Formula, Symmetry, Method, Remark, Total energy with respect to the P213 structure [meV/atom]
CoSi, "P63/mmc, no. 194", LDA, doubtful: it includes the strain energy of another functional's geometry, 266.4
SiO2, "I41/amd, no. 141", PET-OMAD-S+D3(BJ) (machine-learned potential), -, 52.08
FeSi, Pm-3m, MACE-MPA-0 (machine-learned potential), -, -11.32
RuSi, "F-43m, no. 216", PBEsol, doubtful: it includes the strain energy of another functional's geometry, 1051